Calculated properties

According to r2SCAN meta-GGA, Ac2SnTe (#141) (remark: 85% if the elements aren't told apart) has a relative area of the most exposed facet family in the Wulff construction of 57 %.
According to r2SCAN meta-GGA, CNZr4 (#12) (remark: 64% if the elements aren't told apart) has a relative area of the most exposed facet family in the Wulff construction of 45 %.
At the r2SCAN+rVV10 level, Cu2HgSe3SnTe (#8) (remark: 32% if the elements aren't told apart) shows a relative area of the most exposed facet family in the Wulff construction of 19 %.
According to r2SCAN meta-GGA, TaNb6In (R-3m) (remark: 68% if the elements aren't told apart) has a relative area of the most exposed facet family in the Wulff construction of 36.7 %.
At the r2SCAN meta-GGA level, Fe2CoSn3 (Cmmm) (remark: 37% if the elements aren't told apart) shows a relative area of the most exposed facet family in the Wulff construction of 26 %.
According to r2SCAN meta-GGA, Hf3O8Sn (#1) has a relative area of the most exposed facet family in the Wulff construction of 23 % and a flatness of the Wulff construction of 1.154.
According to r2SCAN meta-GGA, Al5Cu5Sm2 (#47) (remark: 33% if the elements aren't told apart) has a relative area of the most exposed facet family in the Wulff construction of 23 %.
At the DFT (PBEsol) level, NbNi2Se3 (#11) shows a relative area of the most exposed facet family in the Wulff construction of 84 %, a flatness of the Wulff construction of 10.61 and an elongation of the equilibrium morphology of 1.45.